Calculated properties

HSE06 (relaxed in HSE06) gives the N_O defect in a-Ga-Zn-O (Ga/Zn = 1/5) (O site originally coordinated by Ga (1.82 Å) and three Zn (1.94, 2.07 and 2.11 Å)) (remark: a learned potential made the glass; not checked against measurements, and a related check on crystals missed; one site in one model; includes a lasting rearrangement of the glass) an effective electron correlation energy (U) of -0.44 eV.

HISS gives O vacancy in the vicinity of the a-Al₂O₃/a-ZrO₂ interface (at a depth of 0.5 Å in amorphous Al₂O₃ from interface 2, with 2 Al and 1 Zr nearest neighbors) (remark: one site in one model; a nearby site is lower; a lower state of another sort isn't counted; a lower structure may be missing; the same calculation in HSE06 missed its lab check) an effective correlation energy U (negative for negative-U behavior), charge state +1 of 0.29 eV.